DFT results

Y5C2I9 (P2_1/c) by r²SCAN+rVV10 → 4d orbital population per Y atom (occupied states) 1.9, 2p orbital population per C atom (occupied states) 3.3, 5p orbital population per I atom (occupied states) 5.3, centroid of the occupied I 5p PDOS (E_VBM = 0) -2.93 eV
YSc3Zn2 (Pmc21) by r²SCAN → color coordinate L* 78, CIELAB a* (+ red, − green) 2, CIELAB yellow-blue coordinate b* 2, CIELAB chroma C* 3
double perovskite Ba2DySbO6 by r²SCAN → bulk modulus K 147 GPa
Cs4EuSn3Se9 (R3) by r²SCAN+rVV10 → Js 0.14 T